{"formula": "Ni3Sn2Se2", "sg": "R-3m, #166", "xc": "DFT-r2SCAN", "absorption of a small sphere in water (400 to 700 nm) [μm²/μm³]": 14, "absorption of a small sphere in water (700 to 1350 nm) [μm²/μm³]": 5.4}
{"formula": "SrPtGa", "sg": "Pnma", "xc": "DFT-r2SCAN", "absorption of a small sphere in water (400 to 700 nm) [μm²/μm³]": 21, "absorption of a small sphere in water (700 to 1350 nm) [μm²/μm³]": 8.0}